half-Heusler LiMgBi by r2SCAN+rVV10 -> bulk modulus B_0 36 GPa
monoclinic Ag2HgGeTeSe3 (Cm, #8) by r2SCAN+rVV10 -> bulk modulus B_0 38 GPa
monoclinic La6P5 (C2/m, #12) by r²SCAN -> bulk modulus B_0 61 GPa
Ba5Sb4 (Cmce) by r2SCAN+rVV10 -> bulk modulus B_0 31 GPa